{"formula": "ZnInGaO4", "sg": "R3m", "case": "antimony on the zinc site, ordered model, charge +3", "xc": "PBEsol", "remark": "its small supercell probably lowers the symmetry", "nearest-neighbor Sb–O distance (3 O atoms) [Å]": 1.93, "force constant k of the Sb–O stretch (3 nearest O atoms) [eV/Å²]": 18.8, "d(Sb–O) for the 4th nearest O atom [Å]": 1.95, "spring constant along the line from antimony to the 4th closest oxygen atom [eV/Å²]": 15.5, "d(Sb–O) for the 5th nearest O atom [Å]": 2.18, "spring constant along the line from antimony to the 5th closest oxygen atom [eV/Å²]": 1.9}
{"formula": "alpha-Al2O3", "sg": "R-3c", "case": "antimony on the aluminum site, charge +2", "xc": "HSE06", "nearest-neighbor Sb–O distance (3 O atoms) [Å]": 1.92, "force constant k of the Sb–O stretch (3 nearest O atoms) [eV/Å²]": 18.9, "Sb–O distance (4th to 6th nearest O atoms) [Å]": 1.99, "k_stretch(Sb–O) for the 4th–6th nearest O [eV/Å²]": 11.4}
{"formula": "α-Ga2O3", "sg": "R-3c", "case": "antimony on the gallium site, neutral", "xc": "r2SCAN", "nearest-neighbor Sb–O distance (3 O atoms) [Å]": 2.16, "force constant k of the Sb–O stretch (3 nearest O atoms) [eV/Å²]": 4.6, "Sb–O distance (4th to 6th nearest O atoms) [Å]": 2.25, "k_stretch(Sb–O) for the 4th–6th nearest O [eV/Å²]": 1.9}